Calculated properties

Calculations on thermal ALD of Ru on Ru(0001) from Ru(C6H6)(tmm), then O2, then NH3 (doses: 10 Pa for 2 s then 100 Pa for 10 s then 100 Pa for 10 s, with 5 s purges, tmm: trimethylenemethane) with a mean-field microkinetic model on RPBE//rev-vdW-DF2 (worse than guessing on published processes) (remark: this model missed its lab check; the model has no sink for the precursor's carbon, so any that stays limits growth; etching; that may be false, as this functional puts deposition too far uphill; etching may be this functional's error) yield a net Ru growth per cycle (400 °C) of -1.2 atoms/nm².